DFT results

[HSE06 on r2SCAN geometries] low-density a-InGaZnO4 (ρ = 5.24 g/cm³), O atom (bonded to 2 Ga and 1 Zn; 3.52 Å from the defect) at interstitial H (charge +1; as a hydroxyl; nearest metals Ga at 2.4 Å, Ga at 2.5 Å, Ga at 2.5 Å, Ga at 2.6 Å and Zn at 2.8 Å) (remark: such values missed their lab check; a learned potential made the glass): NQCC C_Q for ¹⁷O = 4.04 MHz